| formula | space group | system | method | remark | highest phonon wavenumber at q = 0 (without LO–TO splitting) [cm⁻¹] |
|---|---|---|---|---|---|
| perovskite MgCNi$_{3}$ | - | -1% biaxial strain in the (001) plane | PBEsol | without LO-TO splitting | 640 |
| AlB2-type VB2 | P6/mmm | +0.75% uniaxial strain along [11-20] | PET-OMAD-S (machine-learned potential) | without LO-TO splitting | 927 |